1. AsCuSSi (Pmn2₁): HSE06 total magnetic moment per atom 0.00 μB/atom
2. Tl3BaCdTa3O14 (R-3m): r2SCAN+rVV10 atomic volume 13.4 A^3/atom
3. AgAl3As2S2 (Pmc21): r2SCAN total magnetic moment per atom 0.00 μB/atom
4. BO₄V (P2₁/c): r2SCAN atomic volume 13.3 A^3/atom